- Co3PtN (#221): r²SCAN states at the Fermi level per eV per atom of its element (Co 3d) 1.14, states at the Fermi level per eV per atom of its element (Pt 5d) 0.56, states at the Fermi level per eV per atom of its element (N 2p) 0.14
- SrRu2Al2B (P4/mmm): r²SCAN states at the Fermi level per eV per atom of its element (Sr 4d) 0.36, states at the Fermi level per eV per atom of its element (Ru 4d) 0.45, states at the Fermi level per eV per atom of its element (Al 3p) 0.33, states at the Fermi level per eV per atom of its element (B 2p) 0.11
- HfMoMn4 (#216): r²SCAN states at the Fermi level per eV per atom of its element (Hf 5d) 0.66, states at the Fermi level per eV per atom of its element (Mo 4d) 0.81, states at the Fermi level per eV per atom of its element (Mn 3d) 0.44
- YMgPd2 (#123): r²SCAN states at the Fermi level per eV per atom of its element (Y 4d) 0.48, states at the Fermi level per eV per atom of its element (Pd 4d) 0.14
- Mg2Ir3Sn (#164): r²SCAN states at the Fermi level per eV per atom of its element (Ir 5d) 0.23, states at the Fermi level per eV per atom of its element (Sn 5s) 0.028, states at the Fermi level per eV per atom of its element (Sn 5p) 0.11
- Ba2AgAu4Sn3 (#115): r²SCAN states at the Fermi level per eV per atom of its element (Ba 5d) 0.49, states at the Fermi level per eV per atom of its element (Ag 4d) 0.037, states at the Fermi level per eV per atom of its element (Au 5d) 0.099, states at the Fermi level per eV per atom of its element (Sn 5s) 0.037, states at the Fermi level per eV per atom of its element (Sn 5p) 0.60
- Mg4Rh3Cu (#139): r²SCAN states at the Fermi level per eV per atom of its element (Rh 4d) 0.36, states at the Fermi level per eV per atom of its element (Cu 3d) 0.043
- TiCuZnSn (#47): r²SCAN states at the Fermi level per eV per atom of its element (Ti 3d) 1.16, states at the Fermi level per eV per atom of its element (Cu 3d) 0.086, states at the Fermi level per eV per atom of its element (Zn 3d) 0.010, states at the Fermi level per eV per atom of its element (Sn 5s) 0.003, states at the Fermi level per eV per atom of its element (Sn 5p) 0.10
- BaAg7Zn5 (#44): r²SCAN states at the Fermi level per eV per atom of its element (Ba 5d) 0.96, states at the Fermi level per eV per atom of its element (Ag 4d) 0.044, states at the Fermi level per eV per atom of its element (Zn 3d) 0.007
- MoRh2Zn (#123): r²SCAN states at the Fermi level per eV per atom of its element (Mo 4d) 0.84, states at the Fermi level per eV per atom of its element (Rh 4d) 0.49, states at the Fermi level per eV per atom of its element (Zn 3d) 0.016
- Al5Se8 (#216): r²SCAN states at the Fermi level per eV per atom of its element (Al 3p) 0.055, states at the Fermi level per eV per atom of its element (Se 4p) 0.93
- Mg6CuIn2 (#189): r²SCAN states at the Fermi level per eV per atom of its element (Cu 3d) 0.038, states at the Fermi level per eV per atom of its element (In 5s) 0.050, states at the Fermi level per eV per atom of its element (In 5p) 0.75